Computed values

Within r2SCAN+rVV10, a T-phase (P42/nmc) Hf0.5Zr0.5O2 (100) film with 8 layers of metal ions and vacuum on both sides (indexing cell: 3.6 × 3.6 × 5.2 Å, cation order: alternating Hf/Zr planes, biaxial strain: +3%, adsorbates: none) (remark: the same calculation in HSE06 missed its lab check; it may have no barrier to the lower form; only metastable; the k-mesh can miss a band edge) is found to have an ionization energy from the bulk VBM averaged over both surfaces of 7.06 eV.
Within r2SCAN+rVV10, a freestanding (101)-oriented HfO2 thin film 4 cation layers thick, cut from the ferroelectric orthorhombic Pca2_1 phase (bare slab, polar direction along c) (remark: not checked against measurements; the k-mesh can miss a band edge) is found to have an IP of the P+ surface of 5.24 eV, an ionization energy of the negative polar surface of 6.38 eV, an electron affinity E_vac − EC on the side with positive bound polarization charge of 1.93 eV, a depth of the conduction band minimum below the vacuum level of the negative polar face of 3.07 eV and a computed bandgap energy (counting any surface states) of 3.31 eV.
a T-phase (P42/nmc) ZrO2 (001) film with 6 layers of metal ions and vacuum on both sides (indices for (a, b, c) = (3.6, 3.6, 5.2) Å, 2 NH3(ads) per 26 Å² on each side) was studied in one-shot HSE06 on r2SCAN+rVV10 orbitals and geometries (remark: not checked against measurements; it may have no barrier to the lower form; sensitive to the arrangement of H; only metastable; the k-mesh can miss a band edge), where its ionisation energy I (mean of top and bottom faces) equals 5.22 eV.